Computed values

[r²SCAN+rVV10] clean monoclinic WO3(001) surface, band of the Mo-Cl stretch of Cl bonded to Mo (mixed with the W-O stretch of O bonded to Mo and W; one mode per cell) at the reacting site after the step MoO2Cl2 → MoO2Cl* + Cl*, A_cell = 1.1 nm² (remark: such values missed their lab check in r2SCAN+rVV10; the product may have lower forms): band position (harmonic approximation) = 473 1/cm
[HSE06 at r²SCAN's lattice] cubic Y2O3 (space group Ia-3), defect pair of a substitutional fluorine impurity at the oxygen site and a substitutional silicon impurity at the yttrium site, charge 0, C1 symmetry, local vibrational mode: the 2nd highest of 3 (remark: its lab check passed, but had no case like this): harmonic wavenumber ν̃ = 759 1/cm
[r²SCAN+rVV10] p(2×2)-O on Ru(0001) at a quarter monolayer in hcp hollows, gain peak (mostly the symmetric C-H stretch of CH3 bonded to Pt) in the infrared difference spectrum (after less before, reacting groups only, field normal to the surface, 20 cm-1 line width) of the step Pt(MeCp)Me3 → C9H15Pt* + H* (Pt(MeCp)Me3 dissociates at a C-H bond of the ring's methyl), A_cell = 1.0 nm² (remark: such values missed their lab check in r2SCAN+rVV10; the product may have lower forms): band position (harmonic approximation) = 3020 1/cm
[DFT (PBEsol)] β-Si3N4(0001) surface terminated with 6.0 NH2 and 6.0 NH per nm², band of the symmetric Si-N stretch of NH bonded to two Si (mixed with the motion of the slab's own bonds; one mode per cell) at the reacting site after the step N-H* + SiCl4 → N-SiCl3* + HCl, A_cell = 1.5 nm² (remark: such values missed their lab check in r2SCAN+rVV10; the product may have lower forms; less sure, as it couples to atoms that were held): band position (harmonic approximation) = 782 1/cm
[r²SCAN+rVV10] pristine Co(0001), band of the symmetric Co-F stretch of F bonded to three Co (one mode per cell) at the reacting site after the step MoF6 → MoF5* + F*, A_cell = 0.8 nm² (remark: such values missed their lab check in r2SCAN+rVV10; the product may have lower forms): band position (harmonic approximation) = 439 1/cm
[r²SCAN+rVV10] hydroxyl-terminated α-Al2O3(0001) (15.3 μ-OH/nm²), band of the twist of CH2 bonded to two C (mixed with the rock of CH3 bonded to C; one mode per cell) at the reacting site after the step O-H* + Ru(EtCp)2 → O-Ru(EtCp)* + EtCpH, A_cell = 1.4 nm² (remark: such values missed their lab check in r2SCAN+rVV10; the product may have lower forms): band position (harmonic approximation) = 1276 1/cm, ω_harm (D in place of H) = 978 1/cm
[DFT (PBEsol)] hydroxylated monoclinic ZrO2(001), with 7.5 bridging OH per nm², band of the bend of OH bonded to two Zr (the 2nd highest in wavenumber of 3 such; 4 modes per cell) at the reacting site before the step O-H* + HfCl4 → O-HfCl3* + HCl, 1.1 nm² cell (remark: such values missed their lab check in r2SCAN+rVV10): intensity-weighted harmonic frequency ΣI_iω_i/ΣI_i = 648 1/cm
[RPBE at r²SCAN's lattice] hexagonal La2O3 (space group P-3m1), substitutional aluminum impurity at the lanthanum site, charge -1, Cs but nearly C3v symmetry, local vibrational mode: the highest of 4 (remark: its lab check passed, but had no case like this): harmonic wavenumber ν̃ = 665 1/cm
[rev-vdW-DF2] Si(001)-(2×1) slab with the remaining surface sites passivated by hydrogen, band of the Ge-Si stretch of SiH3 bonded to Ge (one mode per cell) at the reacting site after the step SiH3Cl(g) → SiH3* + Cl* (at the two atoms of one dimer (bare Ge and bare Ge)), A_cell = 2.4 nm² (remark: the product may have lower forms): band position (harmonic approximation) = 336 1/cm
[r2SCAN meta-GGA] 2H-MoS2, defect pair of a substitutional fluorine impurity at the sulfur site and a substitutional nitrogen impurity at the sulfur site, 2H polytype, at the measured lattice, charge -1, Cs symmetry, local vibrational mode: the 5th highest of 5, in a phonon gap (remark: its lab check passed, but had no case like this): harmonic wavenumber ν̃ = 255 1/cm
[r²SCAN+rVV10] InGaZnO4 (amorphous, surface OH: 6.9 nm⁻²), band of the antisymmetric Si-O stretch of O bonded to C and Si (mixed with the O-C stretch of CH2 bonded to C and O; skeletal bend at Si bonded to four O; one mode per cell) at the reacting site after the step O-H* + Si(OEt)4 → O-Si(OEt)3* + EtOH, A_cell = 1.2 nm² (remark: such values missed their lab check in r2SCAN+rVV10; one small patch, and a learned potential made the glass; the product may have lower forms): band position (harmonic approximation) = 784 1/cm
[RPBE at r²SCAN's lattice] wurtzite AlN (space group P63mc), Zr on Al's site next to interstitial H, charge -1, Cs symmetry, local vibrational mode: the 3rd highest of 3: harmonic wavenumber ν̃ = 1215 1/cm
[r²SCAN+rVV10] pristine Ir(111), band of the C-C stretch of CH bonded to two C and Pt (mixed with the bend of CH bonded to two C and Pt; the 3rd highest in wavenumber of 3 such; one mode per cell) at the reacting site after the step Pt(MeCp)Me3 → C9H15Pt* + H* (Pt(MeCp)Me3 dissociates at a C-H bond of the ring's methyl), A_cell = 1.0 nm² (remark: such values missed their lab check in r2SCAN+rVV10; the product may have lower forms): band position (harmonic approximation) = 981 1/cm
[DFT (PBEsol)] (101) surface of α-cristobalite SiO2 with 4.9 Q³ silanols/nm², band of the Si-O stretch of OH bonded to Si (mixed with the motion of the slab's own bonds; 3 modes per cell) at the reacting site after the step O-H* + HfBr4 → O-HfBr3* + HBr, A_cell = 1.6 nm² (remark: such values missed their lab check in r2SCAN+rVV10; the product may have lower forms): intensity-weighted harmonic frequency ΣI_iω_i/ΣI_i = 955 1/cm
[PBEsol at r²SCAN's lattice] HfZrO4 (space group Pc), defect pair of a substitutional carbon impurity at the oxygen site and a substitutional tantalum impurity at the hafnium site, polar orthorhombic phase, Hf and Zr in alternate (001) planes, charge +3, at a 3-fold site of O, C1 symmetry, local vibrational mode: the only one (remark: its lab check passed, but had no case like this): harmonic wavenumber ν̃ = 956 1/cm
[rev-vdW-DF2] pristine Rh(111), band of the skeletal bend at Mo bonded to five F and three Rh (mixed with the Mo-F stretch of F bonded to Mo and Rh; the higher in wavenumber of 2 such; one mode per cell) at the reacting site after the step MoF6 → MoF5* + F*, A_cell = 1.0 nm² (remark: such values missed their lab check in r2SCAN+rVV10; the product may have lower forms): band position (harmonic approximation) = 336 1/cm
[r²SCAN+rVV10] bare Mo(110), band of the antisymmetric C-H stretch of CH3 bonded to Mo and Si (2 modes per cell) at the reacting site before the step Cl* + SiMe3* → SiMe3Cl (earlier: SiMe3Cl dissociates at its bond to Cl), 1.1 nm² cell (remark: such values missed their lab check in r2SCAN+rVV10): intensity-weighted harmonic frequency ΣI_iω_i/ΣI_i = 3103 1/cm, anharmonic frequency (Morse estimate) = 2972 1/cm, ω_harm (D in place of H) = 2299 1/cm
[RPBE] 2H-WS2 (space group P63/mmc), C on S's site next to N on S's site, 2H polytype, at the measured lattice, charge -1, C3v symmetry, local vibrational mode: the 3rd highest of 4, 2-fold degenerate: harmonic wavenumber ν̃ = 640 1/cm
[PBEsol at r²SCAN's lattice] cubic CdTe, defect pair of a substitutional phosphorus impurity at the tellurium site and a tellurium vacancy defect, charge +1, Cs symmetry, local vibrational mode: the 3rd highest of 4 found about its light atoms, mainly a stretch of Cd-P: harmonic vibrational frequency (64-site supercell, single k-point) = 271 1/cm
[RPBE at r²SCAN's lattice] cubic BAs, defect pair of an arsenic-on-boron antisite defect and a substitutional carbon impurity at the arsenic site, charge -1, C3v symmetry, local vibrational mode: the 2nd highest of 4, mostly of atoms other than the defect's C, 2-fold degenerate, in a phonon gap (remark: its lab check passed, but had no case like this; the cell may be too small; may depend on the cell's size and k-points): harmonic wavenumber ν̃ = 579 1/cm
[PBEsol at r²SCAN's lattice] bixbyite In2O3 (space group Ia-3), N on O's site next to N on O's site, charge +2, C2 symmetry, local vibrational mode: the only one, mainly a stretch of N-N (remark: its lab check passed, but had no case like this): harmonic wavenumber ν̃ = 1333 1/cm
[RPBE at r²SCAN's lattice] zincblende InP, defect pair of a substitutional beryllium impurity at the indium site and a substitutional tin impurity at the indium site, charge 0, Cs symmetry, local vibrational mode: the 2nd highest of 6: harmonic vibrational frequency (64-site supercell, single k-point) = 470 1/cm
[r2SCAN meta-GGA] CuAu-type InGaAs2, defect pair of a substitutional silicon impurity at the indium site and an indium vacancy defect, In and Ga in alternate (001) planes (the real alloy is mostly random), charge -2, Cs symmetry, local vibrational mode: the 2nd highest of 3: harmonic wavenumber ν̃ = 338 1/cm, harmonic vibrational frequency (64-site supercell, single k-point) = 341 1/cm, harmonic wavenumber for ²⁸Si → ³⁰Si isotopic substitution at the Si atom of the defect = 328 1/cm
[HSE06 at r²SCAN's lattice] alpha-GaN, defect pair of a nitrogen interstitial and a nitrogen interstitial, charge 0, C1 symmetry, local vibrational mode: the 3rd highest of 7 found about its light atoms: harmonic wavenumber ν̃ = 1013 1/cm